Simulation summary

formula & symmetry & system & theory & remark & result \\
\hline
InGaZnO$_{4}$ & R3m & Tl$_{\mathrm{Zn}}$, 1 in every 4 substituted & PBEsol & - & substitution energy E$_{sub}$ 2.64 eV \\
InGa$_{5}$PAs$_{5}$ & P2 & Be$_{\mathrm{Ga}}$ (site 2 of 3), 1 in every 10 substituted & PBEsol & - & substitution energy E$_{sub}$ 0.63 eV \\
Ca$_{4}$GeSe$_{5}$ & I4 & neutral H$_{\mathrm{i}}$, 30-atom supercell & r2SCAN & doubtful & net spin magnetisation per cell 0.333 Bohr magnetons; maximum local spin moment 0.033 Bohr magnetons \\
Cd$_{3}$S$_{2}$Se & Cc & (010) surface, 3.6 Å slab & PBEsol & - & theoretical band gap E$_{g}$ 1.88 eV \\
Ti$_{2}$Pd$_{2}$Ni$_{2}$InAl & P$\bar{4}$m2 & neutral Va$_{\mathrm{Pd}}$, 32-atom supercell & PBEsol & - & density of states N(E) averaged over approximately E$_{F}$ ± 0.4 eV 0.782 states/eV per atom \\
EuPd$_{3}$ & - & thin (111)-oriented layer, thickness t ≈ 7 Å & PBEsol & - & magnetic moment per atom 1.60 μB per atom \\
Ti3Ir2NiInAl2 & Amm2 & (010) surface, 18.7 Å film & PBEsol & - & density of states N(E) averaged over approximately E$_{F}$ ± 0.2 eV 0.674 states/eV per atom \\
IrRhNiAl$_{3}$ & P3m1 & neutral Va$_{\mathrm{Ni}}$, 36-atom simulation cell, with respect to the elemental phases & LDA & doubtful: it includes the strain energy of another functional's geometry & E$_{f}$ 0.85 eV \\
Na$_{3}$MgHP$_{2}$O$_{8}$ & P$\bar{1}$ & Ge$_{\mathrm{P}}$, 1 in every 6 substituted & r2SCAN & - & net spin magnetisation per cell 1 Bohr magnetons; maximum local spin moment 0.565 Bohr magnetons \\
Mg4Hg4SeSTe6 & Cm & - & HSE06 & - & theoretical band gap E$_{g}$ 0.35 eV \\
FrMnBr$_{3}$ & P6$_{3}$/mmc & - & PBEsol & not the ground state & elastic constant C$_{44}$ 3.62 GPa; maximum local spin moment 4.372 Bohr magnetons; magnetocrystalline anisotropy energy (positive for an easy axis) -0.024 meV atom⁻¹; MAE density (easy axis if positive) -0.118 MJ/m³; orbital moment of the most magnetic element 0.012 Bohr magnetons; Hill-averaged Poisson ratio 0.300 \\
Y2RhGa6 & P-3 & neutral Rh-on-Y antisite, 27-atom cell & r2SCAN+SOC & - & density of states N(E) averaged over approximately E$_{F}$ ± 0.4 eV 0.436 states/eV per atom \\